Calculated properties

## TlInAs2 in No. 123
DFT-PBEsol results
a-axis lattice constant: 3.768 Å
cell parameter along the c axis: 6.767 Å
ρ: 8.107 g/cc
average distance from each atom to its closest neighbor: 2.860 Å

## Lu2CrFeO6 in No. 14
PBE+U results
a-axis lattice constant: 5.217 Å
b lattice parameter: 5.554 Å
cell parameter along the c axis: 9.229 Å
conventional unit cell angle β: 124.4 degrees

## Ba2TiPbO6 in No. 123, under 8 GPa pressure
DFT-PBEsol results
a-axis lattice constant: 4.081 Å
cell parameter along the c axis: 8.111 Å
ρ: 7.692 g/cc
average distance from each atom to its closest neighbor: 2.149 Å
distance from lead to the closest atom in its first coordination shell: 2.040 Å
longest Pb bond length in the first coordination shell: 2.165 Å

## ordered In0.5Ga0.5N in No. 156, biaxially strained by +3% in the (11-20) plane
DFT-PBEsol results
a-axis lattice constant: 3.413 Å
cell parameter along the c axis: 17.00 Å
ρ: 6.337 g/cc
average distance from each atom to its closest neighbor: 2.044 Å
distance from nitrogen to the closest atom in its first coordination shell: 1.959 Å
longest N bond length in the first coordination shell: 2.221 Å

## Y2Fe5Co12 in No. 166
DFT-PBE results
a-axis lattice constant: 8.337 Å
cell parameter along the c axis: 12.20 Å

## CoNiCu2 in No. 99
DFT-PBEsol results
a-axis lattice constant: 2.479 Å
cell parameter along the c axis: 7.063 Å
ρ: 9.361 g/cc
average distance from each atom to its closest neighbor: 2.443 Å

## Al3PAs2 in No. 44
DFT-PBE results
a-axis lattice constant: 3.998 Å
b lattice parameter: 11.99 Å
cell parameter along the c axis: 5.654 Å
ρ: 3.206 g/cc
average distance from each atom to its closest neighbor: 2.419 Å

## Pt3Se4Te2, atomically thin sheet
rev-vdW-DF2 results
a-axis lattice constant: 3.866 Å
average distance from each atom to its closest neighbor: 2.590 Å
thickness t measured between outermost atomic centres: 13.00 Å

## ordered Sn0.25Ge0.375Si0.375 in No. 8
DFT-PBEsol results
a-axis lattice constant: 13.50 Å
b lattice parameter: 4.098 Å
cell parameter along the c axis: 7.113 Å
ρ: 4.623 g/cc
average distance from each atom to its closest neighbor: 2.442 Å
conventional unit cell angle β: 99.88 degrees

## In2B2P3As in No. 25, biaxially strained by -1.5% in the (100) plane
DFT-PBEsol results
a-axis lattice constant: 3.607 Å
b lattice parameter: 7.150 Å
cell parameter along the c axis: 5.515 Å
ρ: 4.893 g/cc
average distance from each atom to its closest neighbor: 2.156 Å
distance from indium to the closest atom in its first coordination shell: 2.456 Å

## Lu2ScIn9 in P-3m1
DFT-PBE results
a-axis lattice constant: 6.474 Å
cell parameter along the c axis: 8.000 Å
ρ: 8.169 g/cc
average distance from each atom to its closest neighbor: 3.225 Å
distance from indium to the closest atom in its first coordination shell: 3.215 Å
longest In bond length in the first coordination shell: 3.295 Å

## CoCuAl4 in No. 123, under 2.5 GPa pressure
DFT-PBEsol results
a-axis lattice constant: 4.103 Å
cell parameter along the c axis: 5.336 Å
ρ: 4.260 g/cc
average distance from each atom to its closest neighbor: 2.431 Å
average of the 10 shortest interatomic distances from the Co site: 2.471 Å

## cubic PbTiO3 in No. 221
DFT-PBE results
a-axis lattice constant: 3.967 Å
ρ: 8.060 g/cc
average distance from each atom to its closest neighbor: 2.148 Å
distance from oxygen to the closest atom in its first coordination shell: 1.984 Å
longest O bond length in the first coordination shell: 1.984 Å
experiment: a = 3.96 Å (cubic perovskite); PbTiO3 (P4mm): density 7.9 g/cm³ (single crystal)

## In3GaSe2S2 in P3m1, at 6 GPa
PBE+D3(BJ) results
a-axis lattice constant: 3.751 Å
cell parameter along the c axis: 15.25 Å
ρ: 5.687 g/cc
average distance from each atom to its closest neighbor: 2.500 Å
distance from gallium to the closest atom in its first coordination shell: 2.447 Å
longest Ga bond length in the first coordination shell: 2.555 Å

## VFeN2 in No. 115
DFT-PBEsol results
a-axis lattice constant: 3.056 Å
cell parameter along the c axis: 4.208 Å
ρ: 5.696 g/cc
average distance from each atom to its closest neighbor: 1.845 Å
distance from nitrogen to the closest atom in its first coordination shell: 1.834 Å
longest N bond length in the first coordination shell: 1.877 Å

## bcc Fe in No. 229
DFT-PBE results
a-axis lattice constant: 2.841 Å
ρ: 8.091 g/cc
average distance from each atom to its closest neighbor: 2.460 Å
experiment: a = 2.86 Å (α, bcc, 293 K), density 7.87 g/cm³ (α, bcc, 298 K)

## Cd4S2TeSe in No. 115
DFT-PBEsol results
a-axis lattice constant: 4.296 Å
cell parameter along the c axis: 24.12 Å
ρ: 5.373 g/cc
average distance from each atom to its closest neighbor: 2.590 Å

## ordered Si0.5Sn0.5 in No. 156, biaxially strained by -1.5% in the (0001) plane
DFT-PBE results
a-axis lattice constant: 4.194 Å
cell parameter along the c axis: 10.75 Å
ρ: 4.465 g/cc
average distance from each atom to its closest neighbor: 2.570 Å
distance from silicon to the closest atom in its first coordination shell: 2.507 Å
longest Si bond length in the first coordination shell: 2.640 Å

## 1T-IrTe2, uniaxial [11-20] strain of +0.75%
PBE+D3(BJ) results
a-axis lattice constant: 3.935 Å
cell parameter along the c axis: 5.280 Å
ρ: 10.44 g/cc
average distance from each atom to its closest neighbor: 2.657 Å
distance from iridium to the closest atom in its first coordination shell: 2.657 Å
longest Ir bond length in the first coordination shell: 2.659 Å
experiment: unstrained IrTe2 (CdI2 type, P-3m1): a = 3.93 Å; unstrained IrTe2 (P-3m1): density 10.3 g/cm³ (X-ray density)

## BiSbSeTe2 in No. 160
PBE+D3(BJ) results
a-axis lattice constant: 4.244 Å
cell parameter along the c axis: 29.51 Å
ρ: 7.197 g/cc
average distance from each atom to its closest neighbor: 3.017 Å
distance from antimony to the closest atom in its first coordination shell: 2.994 Å
longest Sb bond length in the first coordination shell: 3.010 Å

## Ba2ScNbO6 in Pmm2, +1.2% biaxial strain in the (010) plane
DFT-PBEsol results
a-axis lattice constant: 4.133 Å
b lattice parameter: 8.161 Å
cell parameter along the c axis: 4.187 Å
ρ: 5.978 g/cc
average distance from each atom to its closest neighbor: 2.144 Å
longest O bond length in the first coordination shell: 2.169 Å

## ordered W0.25Mo0.75N in No. 12, biaxially strained by +1.2% in the (100) plane
DFT-r2SCAN results
a-axis lattice constant: 12.36 Å
b lattice parameter: 2.887 Å
cell parameter along the c axis: 5.009 Å
ρ: 10.71 g/cc
average distance from each atom to its closest neighbor: 2.166 Å
distance from molybdenum to the closest atom in its first coordination shell: 2.152 Å

## ordered InSb0.5As0.5 in No. 115, biaxially strained by +2% in the (001) plane
DFT-PBE results
a-axis lattice constant: 4.630 Å
cell parameter along the c axis: 6.268 Å
ρ: 5.270 g/cc
average distance from each atom to its closest neighbor: 2.768 Å
distance from antimony to the closest atom in its first coordination shell: 2.855 Å
longest Sb bond length in the first coordination shell: 2.855 Å

## Cu2OSe in No. 115, biaxially strained by -1.6% in the (001) plane
DFT-PBE results
a-axis lattice constant: 3.200 Å
cell parameter along the c axis: 5.968 Å
ρ: 6.033 g/cc
average distance from each atom to its closest neighbor: 2.096 Å
distance from copper to the closest atom in its first coordination shell: 1.993 Å
longest Cu bond length in the first coordination shell: 1.993 Å